DFT results

crystal & system & functional & remark & favored charge state at E$_F$ = E$_V$ of orthorhombic Hf$_{0.5}$Zr$_{0.5}$O$_2$ [e] & stable charge state with the Fermi level at the CBM of orthorhombic Hf$_{0.5}$Zr$_{0.5}$O$_2$ [e] \\
\hline
V_O + N near the interface of o-Hf$_{0.5}$Zr$_{0.5}$O$_2$(100) on amorphous Al$_2$O$_3$ & in the amorphous Al$_2$O$_3$, 0.7 Å away from interface 1 & HSE06 & one site in one model; shallow levels aren't counted; the passivant doesn't stay bonded at the defect; the defect moves or rebonds away from this site; includes a wider rearrangement of the stack; a more oxidized form may be more stable & 5 & -1 \\